GaTi8Ge2 (space group C2/m) / DFT (r2SCAN) / field gradient Vzz (Ga): -3.95 ×10²¹ V/m² / field gradient's asymmetry (Ga): 0.48 / quadrupole coupling size (Ga): 16.3 MHz / highest NQR line (Ga): 8.48 MHz / field gradient Vzz (Ge): 4.24 ×10²¹ V/m² / field gradient's asymmetry (Ge): 0.40
Sn2Al2Sr3 (space group Immm) / DFT (r2SCAN) / bulk modulus: 39 GPa